| Crystal | Symmetry | Method | Remark | E$_f$ [eV/atom] |
|---|---|---|---|---|
| rhombohedral Eu$_3$SnSeTe$_3$ | R3m, rhombohedral | DFT-r2SCAN | - | -1.6 |
| Ni2AgRu4 | Imm2 | r²SCAN-L | doubtful: it includes the strain energy of another functional's geometry | 0.2 |
| tetragonal MgBeZn$_2$S$_4$ | I$\bar{4}$2m, tetragonal | DFT-PBEsol | - | -1.0 |
| monoclinic La$_2$Hf$_2$SiO$_9$ | C2/m, monoclinic | SevenNet-l3i5+D3(BJ) (machine-learned potential) | - | -3.5 |